DFT-r2SCAN run on AlCaCuGa2 in I-4m2, No. 119 finished: field gradient Vzz (Al) = -1.00 ×10²¹ V/m², field gradient's asymmetry (Al) = 0.00, quadrupole coupling size (Al) = 3.56 MHz, highest NQR line (Al) = 1.07 MHz
DFT-r2SCAN run on Au2MgPt5 in I4/mmm, No. 139 finished: colour CIELAB (L*) = 85, colour CIELAB (a*) = 1, colour CIELAB (b*) = 2, colour CIELAB (C*) = 3
DFT-r2SCAN run on Cu4Au3Zn4 in Immm (remark: metallic, and in good metals electrons carry most of the heat) finished: bulk over shear modulus = 4.61, longitudinal sound speed = 3.89 km/s, transverse sound speed = 1.59 km/s, mean sound speed = 1.81 km/s, Debye temperature = 224 K, minimum lattice thermal conductivity = 0.68 W/(m K)
DFT-r2SCAN run on Ba2RhPd3In4 in P-4m2 finished: absorption of a small sphere in water (400 to 700 nm) = 30 μm²/μm³, absorption of a small sphere in water (700 to 1350 nm) = 5.0 μm²/μm³
DFT-HSE06 run on perrhenic anhydride in P2_12_12_1, No. 19 finished: calculated band gap = 4.14 eV
DFT-r2SCAN run on Ba2Ga3Ge4Mg in P-4m2, No. 115 finished: states at the Fermi level per eV per atom of its element (Ba 5d) = 0.18, states at the Fermi level per eV per atom of its element (Ga 4s) = 0.089, states at the Fermi level per eV per atom of its element (Ga 4p) = 0.18, states at the Fermi level per eV per atom of its element (Ge 4s) = 0.046, states at the Fermi level per eV per atom of its element (Ge 4p) = 0.25
DFT-r2SCAN run on Ru6SbZr5 in Immm, No. 71 finished: states at the Fermi level = 0.43 per eV per atom
DFT-HSE06 run on yttrium trinitrate in P2_1/c, No. 14 finished: calculated band gap = 5.36 eV
DFT-r2SCAN run on Ge3HoNi in Cmmm, No. 65 finished: absorption of a small sphere in water (400 to 700 nm) = 14 μm²/μm³, absorption of a small sphere in water (700 to 1350 nm) = 4.3 μm²/μm³
DFT-r2SCAN run on Ba2Pt3In5 in Ibam finished: electrons per atom (filled shells, In 5p) = 2.2, band centre from the Fermi level (filled shells, In 5p) = -2.88 eV
DFT-r2SCAN run on FeO6SnSr2 in P4/mmm, No. 123, 119Sn Mössbauer spectrum finished: isomer shift against CaSnO3 or SnO2 (Sn) = 0.05 mm/s, quadrupole splitting (Sn) = 0.25 mm/s, field gradient Vzz (Sn) = -3.00 ×10²¹ V/m², field gradient's asymmetry (Sn) = 0.00
DFT-r2SCAN run on B2 YCd in Pm-3m finished: mean Bader basin volume (Y) = 18.4 Å³, mean Bader basin volume (Cd) = 33.8 Å³
r2SCAN+U run on Ni2Mn3O8 in C2/m finished: electron effective mass = 1.80 m_e
DFT-r2SCAN run on Ti5RuZn4 in P4/mmm finished: states at the Fermi level per eV per atom of its element (Ti 3d) = 0.53, states at the Fermi level per eV per atom of its element (Ru 4d) = 0.098, states at the Fermi level per eV per atom of its element (Zn 3d) = 0.007
DFT-r2SCAN run on AsB3La4Rh12 in Im-3m, No. 229 finished: electrons per atom (filled shells, La 5d) = 2.0, band centre from the Fermi level (filled shells, La 5d) = -2.59 eV, electrons per atom (filled shells, La 4f) = 0.2, band centre from the Fermi level (filled shells, La 4f) = -1.87 eV, electrons per atom (filled shells, Rh 4d) = 8.3, band centre from the Fermi level (filled shells, Rh 4d) = -2.27 eV
DFT-r2SCAN run on Ir2RhSn3Y3 in P-62m, No. 189 finished: field gradient Vzz (Y) = 4.20 ×10²¹ V/m², field gradient's asymmetry (Y) = 0.71, field gradient Vzz (Rh) = 8.08 ×10²¹ V/m², field gradient's asymmetry (Rh) = 0.00, field gradient Vzz (Sn) = -5.92 ×10²¹ V/m², field gradient's asymmetry (Sn) = 0.54